DFT results

We ran r²SCAN+rVV10 on Ra$_{2}$TeF$_{2}$ (I4/mmm, #139) and found that its electron mass (in the ab plane) is 0.88 m_e and its electron mass (along c) is 0.50 m_e.
We ran r²SCAN+rVV10 on Cd[B(OH)4]2·2H2O (P2/c) and found that its mean Bader charge (Cd) is 1.43 e, its mean Bader charge (H) is 0.63 e, its mean Bader charge (B) is 2.44 e and its mean Bader charge (O) is -1.39 e.